DFT results

DFT (r2SCAN) run on Mg4SrSi2 [P4_2/mnm] finished: states at the Fermi level = 0.33 per eV per atom
DFT (r2SCAN) run on AuCuMnCr [I-4m2] finished: volume = 14.6 Å³ per atom